Computed values

- NaSr2OsS6 (Fm-3m): PBE density of states N(E) averaged over approximately EF ± 0.2 eV 0.981 states/eV per atom